Calculated properties

At the PBEsol on HSE06 geometries level, Nᵢ in β-Si₃N₄ (charge 0, spin 1/2, about Cs symmetry, nucleus: N with 1 N at 1.31 Å and 2 Si at 1.70 to 1.75 Å, part of the defect, 1.31 Å from the atom with the most spin) (remark: the sign means little, as η is near 1) shows a quadrupolar coupling constant CQ for nitrogen-14 of 2.70 MHz.

At the r²SCAN on HSE06 geometries level, N_Ga in hexagonal GaN (charge -1, spin 1/2, about Cs symmetry, nucleus: N with 3 Ga at 1.85 to 1.86 Å, 2.65 Å from the atom with the most spin) shows a quadrupolar coupling constant CQ for nitrogen-14 of -2.03 MHz and a ∫(ρ↑ − ρ↓) dV over the atom's Voronoi cell of 0.063 electrons.